underdense amorphous InGaZnO4 of density 5.24 g/cm³, O atom (bonded to 1 In, 1 Ga and 1 Zn; 1.95 Å from the defect) at interstitial H (charge -1; as a hydroxyl; nearest metals In at 2.4 Å, In at 2.5 Å, Zn at 2.6 Å, Zn at 2.8 Å and Ga at 3.1 Å)
functional: r²SCAN
remark: such values missed their lab check; a learned potential made the glass; metals trap two of the electrons, and in HSE06 such forms are almost never as stable as charge +1; includes a lasting rearrangement of the glass
NQCC C_Q for ¹⁷O: 4.76 MHz
quadrupole asymmetry parameter η: 0.59

a-InGaZnO (In:Ga:Zn = 5:1:3), O atom (of a hydroxyl; neighbours Zn at 1.96 Å (which has 4 O), In at 2.20 Å (6 O), In at 2.63 Å (6 O); H at 0.997 Å; 1.0 Å from the defect) at interstitial H (charge +1; as a hydroxyl; nearest metals Zn at 2.4 Å, In at 2.5 Å, In at 2.8 Å, In at 3.0 Å and In at 3.1 Å)
functional: r²SCAN
remark: such values missed their lab check; a learned potential made the glass; the sign means little, as η is near 1
NQCC C_Q for ¹⁷O: 4.93 MHz
quadrupole asymmetry parameter η: 0.75

amorphous oxide of In and Ga in the atomic ratio 1:1, O atom (bonded to 3 In at 2.01 to 2.21 Å), defect-free, quenched sample 4
functional: HSE06 on r2SCAN geometries
remark: such values missed their lab check; a learned potential made the glass
NQCC C_Q for ¹⁷O: 6.13 MHz

a-InGaZnO (In:Ga:Zn = 2:1:1), O atom (bonded to 2 In and 2 Zn at 1.95 to 2.34 Å), defect-free, quenched sample 4
functional: r²SCAN
remark: such values missed their lab check; a learned potential made the glass
NQCC C_Q for ¹⁷O: 1.29 MHz
quadrupole asymmetry parameter η: 0.41

a-InGaZnO (In:Ga:Zn = 3:1:2), O atom (bonded to 2 In, 1 Ga and 1 Zn at 1.90 to 2.33 Å), defect-free, quenched sample 7
functional: r²SCAN
remark: such values missed their lab check; a learned potential made the glass
NQCC C_Q for ¹⁷O: 2.98 MHz
quadrupole asymmetry parameter η: 0.57

a-InGaZnO (In:Ga:Zn = 1:1:2), O atom (bonded to 1 Ga and 3 Zn; 3.74 Å from the defect) at interstitial H (charge +1; as a hydroxyl; nearest metals Zn at 2.5 Å, Zn at 2.6 Å, In at 2.7 Å, In at 2.8 Å and Ga at 2.9 Å)
functional: HSE06 on r2SCAN geometries
remark: such values missed their lab check; a learned potential made the glass; includes a lasting rearrangement of the glass
NQCC C_Q for ¹⁷O: -2.80 MHz

glassy Ga2O3, O atom (bonded to 4 Ga; 3.06 Å from the defect) at an O vacancy (charge 0; the missing O was bonded to 3 Ga; nearest metals Ga at 1.3 Å, Ga at 1.8 Å, Ga at 1.9 Å, Ga at 3.2 Å and Ga at 3.4 Å)
functional: r²SCAN
remark: such values missed their lab check; a learned potential made the glass; includes a lasting rearrangement of the glass
NQCC C_Q for ¹⁷O: 3.25 MHz
quadrupole asymmetry parameter η: 0.26

a-InGaZnO (In:Ga:Zn = 1:1:4), O atom (bonded to 3 In and 1 Zn; 3.44 Å from the defect) at interstitial H (charge -1; as a hydroxyl; nearest metals In at 2.4 Å, Zn at 2.5 Å, In at 2.6 Å, Zn at 2.6 Å and Ga at 3.5 Å)
functional: r²SCAN
remark: such values missed their lab check; a learned potential made the glass; it may ionize in a larger cell; metals trap two of the electrons, and in HSE06 such forms are almost never as stable as charge +1
NQCC C_Q for ¹⁷O: 1.87 MHz
quadrupole asymmetry parameter η: 0.43